First-principles data

Ba2Sr6IrPt (space group Fm-3m) by r2SCAN → total DOS at the Fermi energy calculated with SOC 0.85 per eV per atom
In5Bi3 (space group I4/mcm) by r²SCAN+rVV10 → total DOS at the Fermi energy calculated with SOC 0.42 per eV per atom
Ca2Ir2Si (space group C2/c) by r2SCAN → total DOS at the Fermi energy calculated with SOC 0.22 per eV per atom, cohesion energy calculated with SO coupling 5.11 eV atom⁻¹
Pd4PtAu4 (space group I4/mmm) by r2SCAN → total DOS at the Fermi energy calculated with SOC 0.59 per eV per atom
Zr4Ir3Pd (space group Pm) by r2SCAN → total DOS at the Fermi energy calculated with SOC 0.74 per eV per atom
Hf5Pd9P7 (space group Amm2) by r2SCAN → total DOS at the Fermi energy calculated with SOC 0.26 per eV per atom
U2OsAl3 (space group P63/mmc) by r2SCAN → total DOS at the Fermi energy calculated with SOC 0.71 per eV per atom
Hf3Ru2Pt (space group P4/mmm) by r2SCAN → total DOS at the Fermi energy calculated with SOC 0.58 per eV per atom, cohesion energy calculated with SO coupling 6.79 eV atom⁻¹
Hf2Ir3Zn2 (space group C2/m) by r2SCAN → total DOS at the Fermi energy calculated with SOC 0.41 per eV per atom, cohesion energy calculated with SO coupling 5.60 eV atom⁻¹
Y2Cu2Te (space group P-6m2) by r2SCAN → total DOS at the Fermi energy calculated with SOC 0.62 per eV per atom
La2Pt3GaSn4 (space group P-4m2) by r2SCAN → total DOS at the Fermi energy calculated with SOC 0.36 per eV per atom
Pd2PtSe4 (space group Imma) by r2SCAN → total DOS at the Fermi energy calculated with SOC 0.34 per eV per atom
La5IrSn2 (space group Pbam) by r2SCAN → total DOS at the Fermi energy calculated with SOC 0.82 per eV per atom
SrHf2F11 (space group Ibam) by r2SCAN → total DOS at the Fermi energy calculated with SOC 0.77 per eV per atom
Sc2CoAgSn2 (space group P3m1) by r2SCAN → total DOS at the Fermi energy calculated with SOC 0.49 per eV per atom
TiTa2NbC4 (space group P2/m) by r2SCAN → total DOS at the Fermi energy calculated with SOC 0.32 per eV per atom, cohesion energy calculated with SO coupling 7.84 eV atom⁻¹
Mg2HfZn9 (space group R-3m) by r2SCAN → total DOS at the Fermi energy calculated with SOC 0.35 per eV per atom, cohesion energy calculated with SO coupling 2.01 eV atom⁻¹
Ru5Ir7 (space group Cm) by r2SCAN → total DOS at the Fermi energy calculated with SOC 0.94 per eV per atom, cohesion energy calculated with SO coupling 6.30 eV atom⁻¹
Ni7Sn8 (space group P2/m) by r2SCAN → total DOS at the Fermi energy calculated with SOC 0.35 per eV per atom
Sr2Pt3Zn4In (space group P-4m2) by r2SCAN → total DOS at the Fermi energy calculated with SOC 0.39 per eV per atom
Y3AuZn3 (space group Imm2) by r2SCAN → total DOS at the Fermi energy calculated with SOC 0.73 per eV per atom
Ca2NbPt3Si4 (space group P-4m2) by r2SCAN → total DOS at the Fermi energy calculated with SOC 0.39 per eV per atom, cohesion energy calculated with SO coupling 5.34 eV atom⁻¹
Mg5Pt4Ag (space group P4/mmm) by r2SCAN → total DOS at the Fermi energy calculated with SOC 0.23 per eV per atom
TaWB (space group Cmcm) by r2SCAN → total DOS at the Fermi energy calculated with SOC 0.23 per eV per atom, cohesion energy calculated with SO coupling 7.69 eV atom⁻¹